DFT results

| formula | case | method | remark | result |
|---|---|---|---|---|
| polar orthorhombic (Pca21) HfO2 with Al on 6.25% of the cation sites and compensating vacancies on 1.56% of the O sites | stress-free, one quasi-random Hf30Al2O63 cell, single domain, axis 1 the long one and 3 along the polarization as counted from fluorite | PBEsol | not checked against measurements | C44 70 GPa; C55 58 GPa; C66 102 GPa |
| Cu in place of one Pd atom 4.5 Å below the Pd(111) surface | - | BEEF-vdW on rescaled rev-vdW-DF2 geometries | the same calculation in rev-vdW-DF2 missed its lab check on pure metals | energy to replace one palladium atom with copper using the elemental solids as reservoirs -0.27 eV |